With a learned potential, quasi-harmonic to first order, on a structure that the potential relaxed and DFT didn't, we obtain for AgMg2GaTe4 [I-42m] a direction-averaged linear CTE at 300 K (MLIP) of 6.3 10⁻⁶/K, a linear thermal expansivity α averaged over 300–1000 K with a machine-learned force field of 6.8 10⁻⁶/K, a mean Grüneisen constant at 300 K using a machine-learned force field of 0.66, a thermal pressure coefficient at 300 K from a machine-learning potential of 0.83 MPa/K, an axial thermal expansivity along a at T = 300 K using a machine-learned force field of 9.6 10⁻⁶/K and a coefficient of thermal expansion in the b direction at 300 K calculated with a machine learning interatomic potential of 9.6 10⁻⁶/K.
Calculations on perovskite CaHfO3 with a learned potential, quasi-harmonic to first order, on a structure that the potential relaxed and DFT didn't yield a direction-averaged linear CTE at 300 K (MLIP) of 7.3 10⁻⁶/K, a linear thermal expansivity α averaged over 300–1000 K with a machine-learned force field of 8.5 10⁻⁶/K, a mean Grüneisen constant at 300 K using a machine-learned force field of 1.41, a thermal pressure coefficient at 300 K from a machine-learning potential of 3.66 MPa/K, an axial thermal expansivity along a at T = 300 K using a machine-learned force field of 2.0 10⁻⁶/K and a coefficient of thermal expansion in the b direction at 300 K calculated with a machine learning interatomic potential of 8.9 10⁻⁶/K. Experiment gives it a linear thermal expansion coefficient of 7 10⁻⁶/K (283 to 1573 K).
With a learned potential, quasi-harmonic to first order, on a structure that the potential relaxed and DFT didn't, we obtain for YAlO3 [Pnma, #62] a direction-averaged linear CTE at 300 K (MLIP) of 6.5 10⁻⁶/K, a linear thermal expansivity α averaged over 300–1000 K with a machine-learned force field of 8.3 10⁻⁶/K, a mean Grüneisen constant at 300 K using a machine-learned force field of 1.39, a thermal pressure coefficient at 300 K from a machine-learning potential of 4.06 MPa/K, an axial thermal expansivity along a at T = 300 K using a machine-learned force field of 2.7 10⁻⁶/K and a coefficient of thermal expansion in the b direction at 300 K calculated with a machine learning interatomic potential of 8.0 10⁻⁶/K. Experiment gives it a linear thermal expansion coefficient of 9 10⁻⁶/K (perovskite, single crystal) and a linear thermal expansion coefficient of 8.2 10⁻⁶/K.
With a learned potential, quasi-harmonic to first order, on a structure that the potential relaxed and DFT didn't, we obtain for NaAlSi3O8 [P-1, #2] a direction-averaged linear CTE at 300 K (MLIP) of 7.96 10⁻⁶/K, a linear thermal expansivity α averaged over 300–1000 K with a machine-learned force field of 9.5 10⁻⁶/K, a mean Grüneisen constant at 300 K using a machine-learned force field of 0.67 and a thermal pressure coefficient at 300 K from a machine-learning potential of 1.38 MPa/K. Experimentally, it has a linear thermal expansion coefficient of 4.6 10⁻⁶/K (albite).